First-principles data

| Crystal | Space group | Theory | Result |
|---|---|---|---|
| LiDyRhBi | F-43m | DFT-r2SCAN | density ρ 10.53 g/cm3 |
| Hf3Te2 | I4/mmm | r2SCAN+rVV10 | heat of formation -0.71 eV per atom |
| Ti3Ir2PtGa3 | P-62m | DFT-r2SCAN | net magnetization 0.00 Bohr magnetons per atom |
| CsCl-type HoHg | - | DFT-r2SCAN | r2SCAN resistivity of a square wire of width 8 nm at room temperature 44.7 μΩ cm |